Computed values

Q: What does rev-vdW-DF2//r2SCAN+rVV10 give for the etch step (*As)2(*AsF)GaF → the surface without it + GaF(g) (GaF leaving; once the site has reacted with 1 F2) on bare GaAs(110) (1.35 nm² cell) (remark: not checked against measurements)?
A: The reaction energy E$_{rxn}$ with the separated products as the final state is 1.87 eV and the E$_{des}$ of the gaseous product is 0.77 eV.

Q: What does HISS give for Ti on Si's site near the interface of SiO2 on the polar faces of 4H-SiC (1.3 Å into the 4H-SiC from interface 2, the C face, (000-1), of 4H-SiC against SiO2, at a site bonded to 4 C) (remark: one site in one model; shallow levels aren't counted; includes a wider rearrangement of the stack; its depth differs with its charge)?
A: The stable charge state in the p-type limit (E$_{F}$ at the top of the 4H-SiC valence band) is 1 e and the stable charge state for E$_{F}$ at the 4H-SiC conduction band minimum is -2 e.

Task: estimate the r2SCAN+rVV10 result for an O atom (in C3H10AlN2O; bonded to C and Al; accepting 2 H bonds from N) of the adsorbed product of the step N-AlMe(OiPr)* + N2H4 → N-Al(OiPr)(NHNH2)* + CH4 (earlier: AlMe2(OiPr) monomer binds at N-H and loses Me as CH4) on (NH$_{2}$ + H)/AlN(10$\bar{1}$0) (one Al-NH$_{2}$ bond per top Al, one N-H bond per top N) (adsorbed at an areal density of 1.08/nm²) (remark: the product may have lower forms).
Answer: bond distance R(O–C) 1.41 Å, bond distance R(O–Al) 1.79 Å, shortest H-bond length H···A (accepted from N) 1.96 Å and height along the surface normal, measured from the adsorbate-free slab's topmost heavy atom 0.8 Å

Task: estimate the DD-r2SCAN result for the complex formed by substitutional tin and substitutional gold in Si (silicon) (ground-state configuration in each charge state) (remark: the spin is unsure).
Answer: defect relaxation volume in charge state +1 at E$_{F}$ = E$_{VBM}$ 13.6 Å^3, relaxation volume at charge +1, Fermi level at the bottom of the conduction band 10.8 Å^3, lowest (most negative or least positive) strain derivative of the formation energy among defect orientations, (001) biaxial tension, charge state +1, Fermi level at the valence band maximum -166 meV/%, maximum dE_f/dε over defect orientations for biaxial tensile strain in the (001) plane, q = +1, E$_{F}$ at the VBM 14 meV/%, lowest slope of formation energy vs. tensile strain among defect orientations, uniaxial stress along [110], charge +1, Fermi level at the valence band maximum -130 meV/% and upper limit over orientations of the formation energy vs. tensile strain slope, uniaxial stress along [110], charge +1, Fermi energy at the valence band edge 19 meV/%

Q: What does B3LYP-D4/C-PCM give for the second transition state in the aqueous cleavage of the Si-C bond of Si(OH)2F-CH2SiH3 (a cluster model of SiC or SiCO) by HF with H3O⁺ (3 further explicit waters, etchant at 1 mol/L, its parts already together, associative path; at this point: Si-C breaks and H transfer)?
A: The distance between the central Si and the leaving C is 2.004 Å and the magnitude of the imaginary wavenumber is 442 cm^-1.

Task: estimate the RPBE//rev-vdW-DF2 result for SiH$_{2}$I* on acac-precovered NiSi(111) (mixed Ni–Si termination, 1.9 acac ligands/nm²) (1.54 nm² cell, acac: acetylacetonate) (remark: the same calculation in rev-vdW-DF2 missed its lab check on clean surfaces; the clean surface's cell may differ in width).
Answer: adsorption energy penalty vs. the clean surface (positive = weaker binding) 0.48 eV

Task: estimate the ωB97M-V//ωB97X-D3(BJ) (ωB97X-V for some structures) result for an intermediate in the gas-phase exchange of ligands between MoOF$_{4}$ and Al(C$_{2}$H$_{5}$)$_{3}$ to give MoO(C$_{2}$H$_{5}$)F$_{3}$ and Al(C$_{2}$H$_{5}$)$_{2}$F (S = 0, new bonds formed and old bonds not yet broken) (remark: not checked against measurements).
Answer: ΔH(298 K) relative to separated reactants -68.5 kJ/mol

Task: estimate the DFT-HSE06 result for the complex formed by interstitial hydrogen and aluminum incorporated on the lanthanum sublattice in A-lanthanum oxide (charge 0, spin 1/2, about C1 symmetry, nucleus: Al with 4 O at 1.79 to 1.80 Å, part of the defect, 4.08 Å from the atom with the most spin) (remark: this charge is never the stable one; the cell is far too small for this state; the isotropic part lacks core polarization).
Answer: isotropic component of the aluminum-27 hyperfine interaction 12.3 MHz and axial part b of the aluminum-27 hyperfine interaction (A∥ = A$_{iso}$ + 2b) 0.27 MHz

Q: What does optB88-vdW//rev-vdW-DF2 give for the reaction HCHO* → HCO* + H* on Si-terminated ZrSi2(021) (axes c < a < b) (remark: the same calculation in rev-vdW-DF2 missed its lab check)?
A: The intrinsic activation energy of the surface step, from the adsorbed reactant is 1.19 eV and the E$_{TS}$ − E(gas-phase reactant) is -0.73 eV.

Task: estimate the TASK result for interstitial H near the interface of SiO2 on relaxed Si0.25Ge0.75(001) (Si$_{0.25}$Ge$_{0.75}$, 0.6 Å from interface 2, bonding to Si: 2 at charge +1, 1 at charge -1) (remark: one site in one model; its rebonding leaves an atom further out short of a bond; the same calculation in HSE06 missed its lab check).
Answer: E$_{t}$ − E$_{v}$ (+1/-1), Si$_{0.25}$Ge$_{0.75}$ 0.12 eV

Q: What does rev-vdW-DF2 give for the formation of Mo(NH$_{3}$)P(PF$_{3}$)$_{3}$* and PF$_{3}$* from Mo(NH$_{3}$)P(PF$_{3}$)$_{4}$* on the Mo/N-terminated (001) facet of β-phase Mo$_{2}$N (remark: this method missed its lab check)?
A: The intrinsic activation energy of the surface step, from the adsorbed reactant is 0.86 eV.

Q: What does rev-vdW-DF2 give for an ordered monolayer of the carboxylic acid C7H5F9O2 (R-COOH → RCOO* + H*, R = 1H,1H,2H,2H-perfluorohexyl, H* on a surface anion) on bare SnO$_{2}$(110) in the rutile structure (molecules packed at 2.33 per nm², 1 to a cell) (remark: this kind of calculation missed its lab check; sensitive to the slab's thickness)?
A: The film thickness from the topmost atom of the uncoated substrate to the topmost atom of the monolayer, ignoring hydrogen is 6.3 Å.

Q: What does DFT-HSE06 give for interstitial Mo in Ga3AlP4 (P-43m) (an ordered alloy) (remark: a lower state may be missing; this method missed its lab check on levels)?
A: The zero-phonon transition energy for electron capture by the q = +1 defect is 1.20 eV, the relaxation energy for electron capture in charge state +1 is 0.16 eV, the average phonon energy ⟨ħω⟩ for electron trapping at a defect of charge +1 is 32 meV, the Huang–Rhys factor (lower bound) for electron capture in the +1 charge state is 4.9, the classical barrier for nonradiative electron capture in the +1 charge state is 1.73 eV and the PL peak position for radiative electron capture by the +1 charge state is 1.05 eV.

Task: estimate the DD-RSH-CAM result for tantalum incorporated on the zinc sublattice in cubic ordered Mg$_{0.125}$Zn$_{0.875}$Se (F$\bar{4}$3m, no. 216) (alloy with ordered site occupancy, 4b crystallographic site with 4 adjacent selenium atoms, 2.47 Å away on average).
Answer: emission linewidth at 300 K for electron capture by the +2 charge state 0.31 eV

Q: What does G0W0@r2SCAN + r2SCAN relaxation energies give for interstitial platinum in ordered Hf$_{0.5}$Zr$_{0.5}$O$_{2}$ (P$\bar{1}$, no. 2) (ordered alloy) (remark: a lower state may be missing; spin-orbit coupling matters here, and is left out; less sure for a partly filled d or f shell; an unsure finite-size correction; the host's gap may be too narrow; not converged with the cell's size; not checked against measurements)?
A: The ε(4+/2+) − E$_{v}$ is 0.68 eV.

Task: estimate the DD-PBE0 on HSE06 geometries result for the complex formed by yttrium incorporated on the aluminum sublattice and carbon incorporated on the aluminum sublattice in alpha-alumina (R$\bar{3}$c, no. 167) (charge +2, spin 1/2, about C1 symmetry, nucleus: Al with 6 O at 1.82 to 2.00 Å, 1.82 Å from the atom with the most spin) (remark: the isotropic part lacks core polarization).
Answer: isotropic component of the aluminum-27 hyperfine interaction -32.4 MHz and axial part b of the aluminum-27 hyperfine interaction (A∥ = A$_{iso}$ + 2b) 1.64 MHz

Q: What does HSE06 on r2SCAN+rVV10 geometries give for Pca2₁ ZrO$_{2}$ with Ba on 3.12% and Ta on 6.25% of the cation sites (cell relaxed to zero stress, single Zr$_{29}$Ta$_{2}$BaO$_{64}$ SQS, all units switched together through Pbcm, oxygen penetrating the cation planes)?
A: The calculated band-gap energy (at the transition state) is 4.95 eV.

Q: What does DFT-HSE06 give for interstitial palladium in tetragonal barium titanate (P4mm, no. 99) (remark: the perfect host is probably unstable at 0 K; a lower state may be missing; a further charge may be stable; this method missed its lab check)?
A: The minimum stable charge q$_{min}$ is 0.00 e.

Task: estimate the DFT-r2SCAN result for diffusion of the pair of substitutional Cl and a vacancy on Al sites in bulk CsCl-type RhAl (remark: not checked against measurements).
Answer: barrier to migration 2.28 eV

Task: estimate the rev-vdW-DF2 result for the band of the C-O stretch of CO bonded to three Rh (one mode per cell) at the reacting site after the step Ni(CO)4 → Ni(CO)3* + CO* on clean Rh(111) (lateral cell size 1.0 nm²) (remark: not checked against measurements; the product may have lower forms).
Answer: per-cell infrared absorption intensity for light polarized normal to the surface 37 km/mol

Task: estimate the HSE06//r2SCAN+rVV10 result for the reaction N(surface) + 3/2 F2(g) → 3 F(surface) + 1/2 N2(g) on GaN(0001) with a 3:4 F:top-layer Ga ratio, after substitution of 5.7 N nm⁻² by 3 F apiece (lateral cell area of 1.05 nm²) (remark: not checked against measurements; a rebuilt layer, which a real surface needn't reach; the polar slab has an unscreened field).
Answer: coverage-averaged reaction energy, 0 → this coverage -9.67 eV

Q: What does PBEsol on r2SCAN geometries give for cadmium diffusing by the vacancy mechanism in cubic OsAl (Pm$\bar{3}$m, no. 221) (Al-site substitutional–vacancy pair, vacancy also on the Al site) (remark: not checked against measurements; an upper bound; activation energies built on it missed their lab check)?
A: The 3D migration barrier is 4.03 eV and the highest saddle-point energy for solute jumps, relative to the most stable solute–vacancy pair is 3.96 eV.

Task: estimate the PBEsol at r2SCAN's lattice result for a vacancy of Ca next to interstitial F in CaF2 (Fm-3m) (charge -1, C3v symmetry) (remark: the structure may be metastable in r2SCAN).
Answer: F-F bond distance at the defect site 1.416 Å

Q: What does rev-vdW-DF2 give for the reaction Al(C2H5)2(dmap)* → Al(C2H5)(dmap)* + C2H5* on Al/Cu-terminated θ-CuAl2(101) (dmap: 1-dimethylamino-2-propoxide) (remark: this method missed its lab check)?
A: The intrinsic activation energy of the surface step, from the adsorbed reactant is 0.62 eV and the E$_{TS}$ − E(gas-phase reactant) is -0.98 eV.

Task: estimate the DD-PBE0 on HSE06 geometries result for magnesium incorporated on the boron sublattice in c-boron nitride (charge +1, spin 1, about C3v symmetry, nucleus: N with 4 B at 1.55 to 1.57 Å, 2.37 Å from the atom with the most spin, mean of 6 alike) (remark: probably depends on the cell's size).
Answer: isotropic part of the nitrogen-14 hyperfine tensor 1.74 MHz, ¹⁴N dipolar HFCC A$_{dip}$ (A∥ = A$_{iso}$ + 2A_dip) 1.79 MHz, ¹⁴N quadrupole coupling constant e²qQ/h 0.38 MHz and Voronoi spin population of the atom 0.057 electrons

Q: What does DFT-r2SCAN give for interstitial O next to a vacancy of Hf in Hf2Si (I4/mcm) (remark: not checked against measurements)?
A: The defect formation energy relative to the lowest-energy O site at the Hf-rich limit where a native defect becomes spontaneous is 4.61 eV, the defect formation energy relative to the lowest-energy O site at the Si-rich limit where a native defect becomes spontaneous is 2.39 eV and the formation energy above that of the most favorable O site, for chemical potentials at the middle of their allowed range is 3.50 eV.

Task: estimate the RPBE+D4 result for As substituting for Si at the coincidence interface of Pnma NiSi(010) with two sheets of graphene (one solute atom per 1.13 nm², matched at 4:21 surface cells, rotated by 12.6°, graphene strained by 2.4% and 1%) (remark: not checked against measurements; an idealized interface, with no sites tried inside the graphene).
Answer: E$_{seg}$,min (from a substitutional site in bulk NiSi, negative if bound) -1.36 eV

Task: estimate the rev-vdW-DF2 result for an ordered monolayer of the amine C4H11N (R-NH2 → RNH2*, R = butyl) on uncoated θ-TaN(0001) whose outermost layer is Ta (molecules packed at 5.38 per nm², 2 to a cell) (remark: this kind of calculation missed its lab check; such changes were mostly too negative).
Answer: work function change upon coating -3.14 eV

Task: estimate the PBE0-D3(BJ) on r2SCAN+rVV10 geometries result for the reaction As-Se + HF → As-F + H-Se of one molecule with one As-Se bond in As$_{2}$Se$_{3}$ (amorphous) (site selected as typical, As–Se distance 2.41 Å, first shell of 3 Se for the attacked As and 2 As for the leaving Se, As–Se–As = 94°) (remark: barely checked against measurements; a learned potential made the glass; probably about 0.2 eV too low, to judge by coupled cluster on molecules; the highest of 2 saddles).
Answer: energy of the activated complex relative to the free gas and the bare glass 1.21 eV and activation barrier ΔE‡ referenced to the molecule's most stable precursor state at the bond 1.57 eV

Task: estimate the G0W0@ωB97X-D3(BJ)//ωB97X-D3(BJ) result for gaseous SnMe2(NMe2) (name: (dimethylamido)dimethyltin) (remark: not checked against measurements).
Answer: negative of the energy of occupied level 19 relative to vacuum, counted from the highest, degenerate levels grouped 22.7 eV and negative of the energy of occupied level 20 relative to vacuum, counted from the highest, degenerate levels grouped 27.1 eV

Q: What does rev-vdW-DF2 give for a WSe$_{2}$ monolayer on a polar CuBiP$_{2}$Se$_{6}$ monolayer (2×2-on-1×1 heterostructure, misfit strain in the polar layer, its Cu side in contact, its dipole directed toward WSe$_{2}$) (remark: not checked against measurements)?
A: The ΔV (vacuum above minus vacuum below) is 0.338 V.

Q: What does DFT-HSE06 give for the complex formed by beryllium incorporated on the gallium sublattice and aluminum incorporated on the gallium sublattice in beta-gallium oxide (C2/m, no. 12) (charge 0, spin 1/2, on the Ga site with 4 O at a mean 1.84 Å and the Ga site with 6 O at a mean 2.00 Å, about C1 symmetry, nucleus: Ga with 6 O at 1.92 to 2.08 Å, 2.08 Å from the atom with the most spin, the higher in isotropic coupling's size of 2 such) (remark: the isotropic part lacks core polarization)?
A: The smallest-magnitude principal value of the ⁶⁹Ga hyperfine tensor is -51.5 MHz, the gallium-69 hyperfine parameter along the principal axis of second-strongest coupling is -51.8 MHz and the principal value of A(⁶⁹Ga) with the greatest magnitude is -54.4 MHz.